Crystal  Symmetry  System  Method  Remark  EA [eV]
Tl2ZrBr6  -  film, in (001) orientation,, around 12 Å in thickness, indices relative to the ordered structure's axes, outermost Br exchanged for I  GGA-PBEsol  -  4.01
MgCu2Se2  R-3m, rhombohedral  (11-20) face, 15.7 Å thick  mTASK  -  2.98
HfPt3Se8  -  freestanding sheet  r2SCAN meta-GGA  -  4.63
Rb2ZrBr6  Fm-3m, cubic  (111) face, 18.4 Å thick  HISS  -  3.07
Sb2STe2  -  sheet  HSE06 hybrid DFT  doubtful  4.40
Cd2Hg2ZnS5  I-4m2  (100) surface, 8.1 Å film  rev-vdW-DF2  -  4.76
MgZn3O4  -  (100) film, about 11 Å thick, with Sn for the outermost Zn  HSE12  -  2.71
Pb4SnSSe4  R3m, rhombohedral  (11-20) face, 8.5 Å thick  HSE06 hybrid DFT  -  3.24
BiSb3S3Te3  Pm  sheet, 1 layer  mTASK  doubtful  3.61
MgPbBr4  P2/m, monoclinic  freestanding sheet, 1 layer thick  HSE06+D3  -  3.34
BiSbSeTe2  Cm, monoclinic  freestanding sheet, 1 layer thick  vdW-DF  -  4.30
Pb3S2I2  -  film, in (110) orientation,, around 12 Å in thickness, indices relative to the ordered structure's axes, outermost Pb exchanged for Ge  HSE06 hybrid DFT  -  3.67
antifluorite dimagnesium carbide  -  (111) face, 18.8 Å thick  BEEF-vdW  -  2.51
Na4UO5  I4/m, tetragonal  (001) face, 9.2 Å thick  HISS+SOC  -  1.03
neptunium trichloride  P63/m, hexagonal  (0001) face, 8.4 Å thick  HSE06 hybrid DFT  -  2.69
Cs2RbMnO4  Imm2, orthorhombic  (100) face, 9.4 Å thick  r2SCAN meta-GGA  -  1.55
Rb2NaRhBr6  P-3m1, trigonal  (11-20) face, 11.0 Å thick  vdW-DF-cx  -  4.08
LaO2  C2/m  (010) surface, 4.1 Å film  HSE06 hybrid DFT  -  0.89
InGaSb2  I-42d, tetragonal  (110) face, 13.4 Å thick  GGA-PBEsol  -  4.02
Ag2InGaSe2Te2  C2, monoclinic  (100) face, 12.5 Å thick  r2SCAN meta-GGA  -  5.11
K4AgCl5  I4, tetragonal  (100) face, 19.1 Å thick  r²SCAN+D4  -  1.89
InBSb2  P3m1, trigonal  (11-20) face, 4.0 Å thick  HSE06 hybrid DFT  doubtful: this k-mesh is coarse for a metal  4.05
Ba4SbTe2Br  I4/mmm, tetragonal  (100) face, 13.8 Å thick  DFT-LDA  -  2.87
GeSe  -  sheet  HISS  doubtful  3.11